DFT results

Within DFT-PBEsol, random substitution of aluminum by rhenium in RuAl (ruthenium aluminide) (Pm-3m, No. 221) (24% of Al sites, equivalent to 11.8 per 100 total lattice sites) is found to have a density ρ of 10.2 g/cm3 and a (V − V_perfect)/V_perfect at equal number of lattice sites (uncertainty ≥ 0.5 pp) of 1.7 %.